DFT results

When tetrakis(dimethylamido)hafnium adsorbed on a full inhibitor layer of (dimethylamino)trimethylsilane (bound by SiMe3(NMe2) → SiC3H9* + C2H6N*; 1.1 per nm²) on (110) face of molybdenum with a half monolayer of atomic oxygen adsorbed in threefold hollow positions (2×1 periodicity) (10 Pa gas pressure, 1.82 nm² cell) is calculated with transition-state theory on r2SCAN+rVV10 (remark: not checked against measurements; it binds more strongly between the inhibitors; rates may be too high at low temperature; with estimated vibrations), the log10 of the equilibrium fractional coverage by the intact molecule, ignoring reactions (250 °C) is -7.8.
We ran transition-state theory on HSE06-D3(BJ)//r2SCAN+rVV10 on HfCl4 adsorbed on a full inhibitor layer of butanethiol (bound by BuSH + NH2* → C4H9S* + NH3; 3.8 per nm²), less one molecule per cell, on aminated m-HfO$_2$(001) (3.8 μ-NH$_2$ and 3.8 μ-OH per nm²) (10 Pa gas pressure, 1.06 nm² cell) (remark: not checked against measurements; the slab has a lower form; with estimated vibrations) and found that its log10 of the equilibrium fractional coverage by the intact molecule, ignoring reactions (250 °C) is 0.0.
When (1-ethyl-1,4-cyclohexadiene)(ethylbenzene)ruthenium adsorbed on a full inhibitor layer of trimethoxy(propyl)silane (bound by Si(nPr)(OMe)3 + H* → SiC5H13O2* + CH4O; 2.8 per nm²) on amorphous SiO$_2$ with 4.1 OH/nm² (10 Pa gas pressure, 1.45 nm² cell) is calculated with transition-state theory on optB88-vdW//r2SCAN+rVV10 (remark: not checked against measurements; one patch of a glass that a learned potential made; the slab has a lower form; with estimated vibrations), the log10 of the equilibrium fractional coverage by the intact molecule, ignoring reactions (250 °C) is -6.9.
We ran transition-state theory on rev-vdW-DF2//r2SCAN+rVV10 on H2 adsorbed on a full inhibitor layer of butyl(dimethylamino)dimethylsilane (bound by SiMe2(nBu)(NMe2) → SiC8H20N* + ½ H2; 2.0 per nm²) on clean tungsten (110) surface (10 Pa gas pressure, 1.48 nm² cell) (remark: r2SCAN+rVV10 missed its lab check on layers' densities and losses) and found that its log10 of the equilibrium fractional coverage by the intact molecule, ignoring reactions (250 °C) is -5.9.
We ran transition-state theory on rev-vdW-DF2//r2SCAN+rVV10 on H2 adsorbed on native Mo oxide modelled as amorphous MoO$_3$ at an OH density of 4.1 nm⁻², after the reaction O-H* + MoF$_6$ → O-MoF$_5$* + HF (10 Pa gas pressure, 1.46 nm² cell) (remark: not checked against measurements; one patch of a glass that a learned potential made; the precursor's own reaction is doubtful) and found that its log10 of the equilibrium fractional coverage by the intact molecule, ignoring reactions (250 °C) is -7.4.
When tricarbonyl(trimethylenemethane)ruthenium adsorbed on a full inhibitor layer of 2,2,6,6-tetramethyl-3,5-heptanedione (enol) (bound by Hthd → C11H19O2* + ½ H2; 1.7 per nm²) on TiN(100) (clean surface) (10 Pa gas pressure, 1.78 nm² cell) is calculated with transition-state theory on optB88-vdW//r2SCAN+rVV10 (remark: not checked against measurements; with estimated vibrations), the log10 of the equilibrium fractional coverage by the intact molecule, ignoring reactions (250 °C) is -8.3.
When tricarbonyl(trimethylenemethane)ruthenium adsorbed on a full inhibitor layer of 1-hexene (bound by BuCHCH2 → C6H11* + ½ H2; 4.4 per nm²) on clean ruthenium (0001) surface (10 Pa gas pressure, 1.57 nm² cell) is calculated with transition-state theory on rev-vdW-DF2//r2SCAN+rVV10 (remark: not checked against measurements; with estimated vibrations), the log10 of the equilibrium fractional coverage by the intact molecule, ignoring reactions (250 °C) is -10.3.
We ran transition-state theory on rev-vdW-DF2//r2SCAN+rVV10 on H2 adsorbed on amorphous Al2O3 with 7.2 OH per nm², carrying the product of O-H* + Ru(C6H6)(chd) → O-Ru(C6H6)(chd·H)* (1.11 nm² cell, gas at 10 Pa) (remark: not checked against measurements; one patch of a glass that a learned potential made; the slab has a lower form) and found that its log10 of the equilibrium fractional coverage by the intact molecule, ignoring reactions (250 °C) is -7.7.
When bis(cyclopentadienyl)dimethylhafnium adsorbed on a full inhibitor layer of acetylacetone (enol) (bound by Hacac → C5H7O2* + ½ H2; 2.7 per nm²), less one molecule per cell, on clean copper (111) surface (10 Pa gas pressure, 1.48 nm² cell) is calculated with transition-state theory on rev-vdW-DF2//r2SCAN+rVV10 (remark: not checked against measurements; with estimated vibrations), the log10 of the equilibrium fractional coverage by the intact molecule, ignoring reactions (250 °C) is -6.9.
We ran transition-state theory on rev-vdW-DF2//r2SCAN+rVV10 on tetrakis(dimethylamido)hafnium adsorbed on a full inhibitor layer of butanethiol (bound by BuSH + NH2* → C4H9S* + NH3; 3.4 per nm²) on 2×1 reconstruction of Si(100) with one NH$_2$ and one H coadsorbed on each dimer and NH$_2$ at the same end of every dimer in a row (10 Pa gas pressure, 1.18 nm² cell) (remark: not checked against measurements; with estimated vibrations) and found that its log10 of the equilibrium fractional coverage by the intact molecule, ignoring reactions (250 °C) is -10.3.
When MoF6 adsorbed on β-Si$_3$N$_4$(0001) functionalized with Si-H (6.0 nm⁻²) and NH (6.0 nm⁻²) (10 Pa gas pressure, 1.50 nm² cell) is calculated with transition-state theory on rev-vdW-DF2//r2SCAN+rVV10 (remark: not checked against measurements; includes a rearrangement of the surface; the adsorbed molecule has a nearly broken bond), the log10 of the equilibrium fractional coverage by the intact molecule, ignoring reactions (250 °C) is -1.7.
We ran transition-state theory on ωB97M-V//r2SCAN+rVV10 on bis(cyclopentadienyl)dihydridomolybdenum adsorbed on amorphous Ta2O5 with 4.7 OH per nm² (1.27 nm² cell, gas at 10 Pa) (remark: not checked against measurements; one patch of a glass that a learned potential made; the slab has a lower form) and found that its log10 of the equilibrium fractional coverage by the intact molecule, ignoring reactions (250 °C) is -0.5.
We ran transition-state theory on r2SCAN+rVV10 on H2 adsorbed on Cu2O(100) with 5.6 bridging OH per nm² (a model of copper's native oxide), carrying the product of O-H* + Ru(EtCp)(dmpd) → O-Ru(EtCp)* + Hdmpd (1.43 nm² cell, gas at 10 Pa) (remark: not checked against measurements; the precursor's own reaction is doubtful) and found that its log10 of the equilibrium fractional coverage by the intact molecule, ignoring reactions (250 °C) is -7.8.
When (cyclopentadienyl)tris(dimethylamido)hafnium adsorbed on wurtzite CoO(0001) with 5.7 bridging OH per nm² (a model of cobalt's native oxide) (1.40 nm² cell, gas at 10 Pa) is calculated with transition-state theory on HSE06-D3(BJ)//r2SCAN+rVV10 (remark: not checked against measurements; includes a rearrangement of the surface), the log10 of the equilibrium fractional coverage by the intact molecule, ignoring reactions (250 °C) is -4.1.
When tris(acetylacetonato)ruthenium adsorbed on amorphous-like RuO$_2$ layer on Ru(0001) with 3.8 surface OH per nm² (modelling Ru's native oxide) (10 Pa gas pressure, 1.57 nm² cell) is calculated with transition-state theory on optB88-vdW//r2SCAN+rVV10 (remark: not checked against measurements; its electronic state is in doubt; one patch of a glass that a learned potential made), the log10 of the equilibrium fractional coverage by the intact molecule, ignoring reactions (250 °C) is -1.0.
When MoO2Cl2 adsorbed on a full inhibitor layer of bis(dimethylamino)dimethylsilane (bound by SiMe2(NMe2)2 → SiC4H12N* + C2H6N*; 1.3 per nm²), less one molecule per cell, on uncovered cubic TaN(100) in a distorted form (10 Pa gas pressure, 1.54 nm² cell) is calculated with transition-state theory on optB88-vdW//r2SCAN+rVV10 (remark: not checked against measurements; its electronic state is in doubt; the ideal slab's distortion is peculiar to this cell; with estimated vibrations), the log10 of the equilibrium fractional coverage by the intact molecule, ignoring reactions (400 °C) is 0.0.